Formula  Space group  Method  Energy of formation [eV/atom]
Sr2NiPt3Ge4  P-4m2  r²SCAN  -0.76
La3SiBr3  I4_132  r2SCAN+rVV10  -1.71
Mg9InGa2  P4/mmm  r²SCAN  -0.09
MgTiPtCu  F-43m  r²SCAN  -0.56
Ca4MgTe5  R-3m  r2SCAN+rVV10  -1.73
NaHoCl4  P2/c  r2SCAN+rVV10  -2.52
ScRh5Zn4  P4/mmm  r²SCAN  -0.57
LiCdZn2F8  C2/m  r²SCAN  -2.42
Sr3OTe2  C2/c  r2SCAN+rVV10  -2.32
NiMn2I6  C2/m  r2SCAN+U+rVV10  -0.65
Ni8RhIr2  C2/m  r²SCAN  0.01
TiTaMoMn  F-43m  r²SCAN  -0.09
CaNi4P2  P4_2/mnm  r²SCAN  -0.72
CsP5  Pmc2_1  r2SCAN+rVV10  -0.33
Ca3Au3In  Pnma  r²SCAN  -0.82
Rh3SnB  I4/mcm  r²SCAN  -0.45
MnZrO4  P2/c  r2SCAN+U  -2.79
RbMnPO4  P21  r2SCAN+U  -2.49
RbAm(CO3)2  C2/c  r²SCAN  -2.14
ScAu5  C2/m  r²SCAN  -0.42
LiFeBr3  Ama2  r2SCAN+U+rVV10  -1.15
KRhVS3  P2_1/m  r²SCAN  -1.06
NiAu6Zn12  R-3m  r²SCAN  -0.14
Cd2ScSbO6  R3  r²SCAN  -2.08